Calculated properties

WO(PO4) (space group P212121) by r2SCAN+U → mean phonon frequency ⟨ω⟩ for W atoms 195 cm-1, mean phonon frequency ⟨ω⟩ for P atoms 659 cm-1, mean phonon frequency ⟨ω⟩ for O atoms 506 cm-1
silver aluminum diselenide (space group P$\bar{4}$m2, no. 115) by r2SCAN and r2SCAN+rVV10 → frequency of the highest polar LO mode 421 cm-1
LiSr$_2$SiO$_4$F (space group P2$_1$/m, no. 11), hole carriers by HSE06 with spin–orbit coupling → Seebeck coefficient S at T = 600 K and doping concentration 1e+18 cm⁻³ 754 uV/K, Seebeck coefficient S at T = 600 K and doping concentration 1e+19 cm⁻³ 556 uV/K, Seebeck coefficient S at T = 600 K and doping concentration 1e+20 cm⁻³ 359 uV/K, Seebeck coefficient S at T = 600 K and doping concentration 1e+21 cm⁻³ 173 uV/K
Ba$_4$As$_2$S (space group I$\bar{4}$2d, no. 122), at T = 300 K by r2SCAN+rVV10 → upper cut-off frequency enclosing 50% of the integrated spectral thermal conductivity κ(ω) for 100 nm grains 37 cm-1, upper cut-off frequency enclosing 90% of the integrated spectral thermal conductivity κ(ω) for 100 nm grains 95 cm-1